Crystal & Case & Theory & Remark & Result \\
\hline
incorporated water (one molecule, as H2O or two hydroxyls) in InGaZnO$_4$ glass cooled at 270 K ps⁻¹ & at a site beside a void where it rests at charge 0 as two hydroxyls, with O bonded to Zn at 2.00 Å, Zn at 2.06 Å, Ga at 2.11 Å, and O bonded to Zn at 2.06 Å, In at 2.11 Å & r²SCAN & a learned potential made the glass; not checked against measurements, and a related check on crystals missed; one site in one model & dissociation energy ΔE$_{diss}$ (intact molecule → two hydroxyls) -0.12 eV \\
methylated amorphous SiO2 (a model of SiOCH), with 2.8 Si-CH3 and 1.4 OH per nm² & reaction Ru(acac)2(CO)2 → Ru(acac)2(CO)* + CO (Ru(acac)2(CO)2 = bis(acetylacetonato)dicarbonylruthenium), 1.45 nm² cell, gas at 10 Pa & transition-state theory on rev-vdW-DF2//r²SCAN+rVV10 & this method missed its lab check on sticking probabilities; one patch of a glass that a learned potential made; the slab may have a lower form; with estimated vibrations & decadic logarithm of the rate coefficient in s⁻¹ for reaction out of the adsorbed state at 250 °C -5.0 \\